Crystal  Space group  Theory  Result
rhombohedral RhSiTe3  R-3  r2SCAN+rVV10  electron effective mass 0.33 m₀
rhombohedral NaMg3Al6Si6O18(BO3)3(OH)4  R3m  DFT-r2SCAN  V/N 9.8 Å3/atom